* dissociation of BiBr3 into BiBr2 and Br in the gas phase: PBE0-D3(BJ)//ωB97X-D3(BJ) (remark: not checked against measurements) bond strength (BDE, 0 K) 2.59 eV
* gas-phase dissociation HfCl(OMe)3 → HfCl(OMe)2 + OCH3: ωB97M-V//ωB97X-D3(BJ) (remark: not checked against measurements) bond strength (BDE, 0 K) 5.15 eV
* gas-phase dissociation Te(vinyl) → Te + C2H3: CCSD(T)//ωB97X-D3(BJ) (remark: not checked against measurements) bond strength (BDE, 0 K) 2.59 eV
* the gas-phase dissociation SeEtF → SeEt + F: ωB97M-V//ωB97X-D3(BJ) (remark: not checked against measurements) bond strength (BDE, 0 K) 3.48 eV
* removal of NSi2H6 from gaseous BCl2(NSi2H6) to leave BCl2: r2SCAN-D4//ωB97X-D3(BJ) (remark: not checked against measurements) bond strength (BDE, 0 K) 5.41 eV
* gas-phase dissociation InCl3(NCMe) → InCl2(NCMe) + Cl, NCMe: acetonitrile: ωB97M-V//ωB97X-D3(BJ) (remark: not checked against measurements) bond strength (BDE, 0 K) 4.00 eV
* gas-phase dissociation TiCp2Me2 → TiCp2Me + CH3: PBE0-D3(BJ)//ωB97X-D3(BJ) (remark: not checked against measurements) bond strength (BDE, 0 K) 1.63 eV
* dissociation of RhOCl2 into RhCl2 and O in the gas phase: CCSD(T)//ωB97X-D3(BJ) (remark: not checked against measurements; some of this molecule's thresholds have a large triples correction) bond strength (BDE, 0 K) 3.66 eV
* gas-phase dissociation ZnEt(SiMe3) → ZnEt + SiMe3: ωB97M-V//ωB97X-D3(BJ) (remark: not checked against measurements) bond strength (BDE, 0 K) 2.90 eV
* dissociation of CHFBr2 into CHFBr and Br in the gas phase: PBE0-D3(BJ)//ωB97X-D3(BJ) (remark: not checked against measurements) bond strength (BDE, 0 K) 2.71 eV
* the gas-phase dissociation ScCl2(NHMe) → ScCl(NHMe) + Cl: ωB97M-V//ωB97X-D3(BJ) (remark: not checked against measurements) bond strength (BDE, 0 K) 5.38 eV
* gas-phase dissociation Mo(NtBu)2(NMe2)2 → Mo(NtBu)2(NMe2) + NMe2: ωB97M-V//ωB97X-D3(BJ) (remark: not checked against measurements) bond strength (BDE, 0 K) 3.10 eV